Calculated properties

[r2SCAN+rVV10] C20H12Cl2N2 (P-1, no. 2): volume = 10.7 Å³/atom
[DFT (r2SCAN)] YSc4Al2 (R-3m, no. 166): volume = 22.8 Å³/atom
[DFT (r2SCAN)] YIr2Zn4 (P42/mnm): volume = 16.4 Å³/atom
[DFT (r2SCAN)] ScTiCo2 (P4/mmm, no. 123): volume = 14.3 Å³/atom
[DFT (r2SCAN)] TiIr2Zn (P4/mmm, no. 123): volume = 14.2 Å³/atom
[DFT (r2SCAN)] RaSc2(SeO3)4 (P-1, no. 2): volume = 16.3 Å³/atom
[DFT (r2SCAN)] Sr5MgIn4 (P4/mmm): volume = 34.0 Å³/atom
[DFT (r2SCAN)] CaScZn17 (R3m, no. 160): volume = 15.3 Å³/atom
[DFT (r2SCAN)] Li2CuSiO4 (I-42m, no. 121): volume = 10.0 Å³/atom
[DFT (r2SCAN)] V12PtAl3 (Pmmm, no. 47): volume = 13.7 Å³/atom
[r2SCAN+U+rVV10] CsMgMn2I8 (R-3): volume = 38.9 Å³/atom
[r2SCAN+rVV10] Ca3InSb3 (Pnma): volume = 30.5 Å³/atom
[DFT (r2SCAN)] Fr2PdO2 (Immm): volume = 21.8 Å³/atom
[r2SCAN+rVV10] Li3SmTe3 (R-3, no. 148): volume = 28.0 Å³/atom
[DFT (r2SCAN)] Ni3Te4 (C2/m, no. 12): volume = 20.4 Å³/atom
[r2SCAN+rVV10] LiBa2Ag3Sb4 (P-4m2, no. 115): volume = 26.7 Å³/atom